Simulation summary

formula	symmetry	system	method	remark	result
face-centered tetragonal In	-	-0.8% uniaxial deformation along [110]	HISS	-	density of states within about 0.2 eV of the Fermi level 0.358 states/eV per atom; mean Fermi velocity 18.67 10⁵ m/s
K2NiF4-type Rb2MgF4	I4/mmm	-	r2SCAN	without LO-TO splitting	top optical phonon 428 cm-1